## HfSSe (P3m1), at 8 GPa
PET-OMat-S+D3(BJ) (machine-learned potential) results
remark: without LO-TO splitting
ω_max(Γ): 363 cm-1